{"formula": "Mg3 O4 Zn1", "sg": "Imm2, #44", "case": "gallium on the zinc site, on 1 of 4 sublattice sites", "xc": "PBEsol", "ΔE_sub [eV]": 0.6}
{"formula": "Co4 Pt5", "sg": "I4/mmm, #139", "case": "gold on the platinum site (next to 8 Co and 4 Pt), on 1 of 15 sublattice sites", "xc": "MACE-MPA-0 (machine-learned potential)", "ΔE_sub [eV]": 0.7}
{"formula": "copper cobalt germanium sulfide", "sg": "I-42m, #121", "case": "aluminum on the germanium site, on 1 of 4 sublattice sites", "xc": "HSE06", "remark": "not the ground state; doubtful: it includes the strain energy of another functional's geometry", "ΔE_sub [eV]": -1.2}
{"formula": "TiAl2", "sg": "I41/amd", "case": "Sb substituting for Al (next to 8 Al and 4 Ti), 1 in 16", "xc": "PBEsol", "ΔE_sub [eV]": 1.1}
{"formula": "Ge1 Si7", "sg": "I-42m, #121", "case": "phosphorus on the silicon site (site 2 of 3), on 1 of 28 sublattice sites", "xc": "PET-OMat-S (machine-learned potential)", "ΔE_sub [eV]": 0.1}
{"formula": "Ag4 Cd1 Ge2 S7", "sg": "Cc, #9", "case": "nickel on the silver site (site 4 of 4), on 1 of 8 sublattice sites", "xc": "r2SCAN", "ΔE_sub [eV]": 0.3}
{"formula": "Ti2InN", "sg": "P63/mmc", "case": "Co substituting for Ti, 1 in 16", "xc": "PET-OMat-S (machine-learned potential)", "ΔE_sub [eV]": 2.4}
{"formula": "S1 Se3 Zn4", "sg": "P-4m2, #115", "case": "aluminum on the zinc site (next to 4 Se), on 1 of 16 sublattice sites", "xc": "HSE06", "remark": "doubtful: it includes the strain energy of another functional's geometry", "ΔE_sub [eV]": 1.5}
{"formula": "Sb2Se2Te", "sg": "R3m", "case": "Au substituting for Sb (next to 6 Se), 1 in 14", "xc": "r²SCAN+rVV10", "ΔE_sub [eV]": 1.3}
{"formula": "Ru1 Sc2 Zn4", "sg": "P4/nmm, #129", "case": "gallium on the zinc site, on 1 of 16 sublattice sites", "xc": "AM05", "remark": "doubtful: it includes the strain energy of another functional's geometry", "ΔE_sub [eV]": -0.4}
{"formula": "Ge1 Hf4 Si1", "sg": "P4/mcc, #124", "case": "vanadium on the hafnium site, on 1 of 16 sublattice sites", "xc": "r²SCAN+SOC", "remark": "doubtful: it includes the strain energy of another functional's geometry", "ΔE_sub [eV]": 1.1}
{"formula": "Bi4Si3O12", "sg": "I-43d", "case": "Hg substituting for Bi, 1 in 8", "xc": "LDA", "remark": "doubtful: it includes the strain energy of another functional's geometry", "ΔE_sub [eV]": 4.5}
{"formula": "In3 N8 Sc4 Y1", "sg": "C2/m, #12", "case": "carbon on the nitrogen site (next to 2 In, 2 Sc and 2 Y), on 1 of 16 sublattice sites", "xc": "r²SCAN+D3(BJ)", "ΔE_sub [eV]": 3.9}
{"formula": "PtB", "sg": "R-3m", "case": "Cu substituting for Pt, 1 in 14", "xc": "r2SCAN", "ΔE_sub [eV]": 1.1}
{"formula": "Nb1 O6 Pb2 Zr1", "sg": "R3m, #160", "case": "copper on the lead site (site 1 of 2), on 1 of 8 sublattice sites", "xc": "optB88-vdW", "remark": "doubtful: it includes the strain energy of another functional's geometry", "ΔE_sub [eV]": 1.2}
{"formula": "Pb5CdS6", "sg": "C2/m", "case": "Bi substituting for Pb (site 3 of 3), 1 in 15", "xc": "r2SCAN", "ΔE_sub [eV]": 1.3}